DFT results

- Pd4Cu3Au2 in C2/m: r²SCAN calculated E_g^SOC 0.00 eV
- Tl2SnTeSe in P21/m: HSE06 calculated E_g^SOC 0.00 eV
- ordered NbW₀.₈Mo₀.₂ in P4/mmm: r²SCAN calculated E_g^SOC 0.00 eV
- AcCuPu2N4 in Cmcm: r²SCAN calculated E_g^SOC 0.00 eV